Crystal & Space group & System & Functional & Remark & Result \\
\hline
InGaZnO4 & P2/m & N on O's site, with its cations ordered, on the O site with 3 In + 1 Zn neighbours at a mean 2.12 Å, net spin 0 μB at charge +5 and 1 μB at charge +4 & DD-r2SCAN & it has rearranged away from the named sites; an unsure charge correction & transition level above valence band (+5/+4) 0.61 eV; transition level below conduction band (+5/+4) 3.48 eV \\
cubic aluminum phosphide & - & As interstitial & HSE06 & a lower state may be missing; a charge may not be stable; this method missed its lab check & transition level above valence band (+1/0) 1.33 eV; transition level below conduction band (+1/0) 0.95 eV; transition level above valence band (0/-1) 1.41 eV; transition level below conduction band (0/-1) 0.87 eV \\
cubic boron nitride & - & P replacing B & DD-RSH-CAM & a charge may not be stable & transition level above valence band (+2/+1) 4.82 eV; transition level below conduction band (+2/+1) 1.72 eV; transition level above valence band (+1/0) 4.89 eV; transition level below conduction band (+1/0) 1.65 eV \\
Mo-substitutional Al in freestanding ML 2H-MoS$_{2}$ & - & - & rev-vdW-DF2 & such values missed their lab check & transition level above valence band (+1/0) -0.07 eV; transition level below conduction band (+1/0) 1.80 eV; transition level relative to the vacuum level (+1/0) -6.23 eV; transition level above valence band (0/-1) 0.94 eV; transition level below conduction band (0/-1) 0.79 eV; transition level relative to the vacuum level (0/-1) -5.22 eV \\
sapphire (alumina) & - & Au interstitial, N↑ − N↓ equivalent to 1 μB at q = 0 and 0 μB at q = -1 & HSE06 & one charge is never the lowest (negative U) & transition level above valence band (0/-1) 5.43 eV; transition level below conduction band (0/-1) 2.68 eV \\
zinc-blende GaAs & F-43m & Cu on Ga's site next to O on As's site, in its lowest form at each charge & DD-r2SCAN & - & transition level above valence band (0/-1) 0.26 eV; pressure coefficient of the transition level's height above the valence band (0/-1) -4 meV/GPa; pressure coefficient of the transition level's depth below the conduction band (0/-1) 117 meV/GPa \\
2H-WSe2 & P63/mmc & Ce on W's site & G₀W₀@r2SCAN + r2SCAN+rVV10 relaxation energies & less sure for a partly filled d or f shell; not converged with the cell's size; not checked against measurements & transition level above valence band (-1/-2) 0.79 eV \\
4H-silicon carbide & P6$_{3}$mc & defect pair of B replacing C and B replacing C, ground-state structure at each charge state q & r²SCAN & not checked against measurements & transition level above valence band (+1/0) 0.02 eV; pressure coefficient of the transition level's height above the valence band (+1/0) 0 meV/GPa; pressure coefficient of the transition level's depth below the conduction band (+1/0) 2 meV/GPa \\
HZO & P2$_{1}$ & B replacing Zr, alloy with an ordered atomic arrangement & DD-RSH-CAM & this method missed its lab check & transition level above valence band (+3/0) 1.81 eV; transition level below conduction band (+3/0) 4.93 eV; transition level above valence band (0/-1) 1.82 eV; transition level below conduction band (0/-1) 4.92 eV \\
monoclinic gallium oxide & - & Se replacing O, at the 4i position with 3 Ga nearest neighbours at 1.91 Å on average & r2SCAN with HSE06 band edges & an unsure finite-size correction; the host's gap may be too narrow & transition level above valence band (+4/+2) 1.19 eV; transition level below conduction band (+4/+2) 3.00 eV \\
cadmium atom replacing tin in a free-standing 1T-SnS$_{2}$ monolayer & - & - & r2SCAN+rVV10 & the same atoms are lower as another defect; such values missed their lab check & transition level above valence band (+2/+1) -0.62 eV; transition level below conduction band (+2/+1) 2.57 eV; transition level relative to the vacuum level (+2/+1) -7.73 eV \\
CuAu-ordered AlGaAs$_{2}$ & P$\bar{4}$m2 & Te replacing As, alloy with an ordered atomic arrangement & HSE06 + a hydrogenic model with r2SCAN's band mass & not converged with the cell's size; this method missed its lab check & transition level above valence band (+1/0) 1.83 eV; transition level below conduction band (+1/0) 0.02 eV \\